Compound & Symmetry & Method & Calculated energy gap [eV] \\
\hline
CoHf$_2$O$_5$ & Cmcm & DFT-PBE & 1.0 \\
La$_4$PdO$_7$ & C2/m & DFT-PBE & 0.3 \\